Computed values

cubic Bi3Yb4 [I-43d]; r²SCAN+rVV10; formation enthalpy: -1.07 eV per atom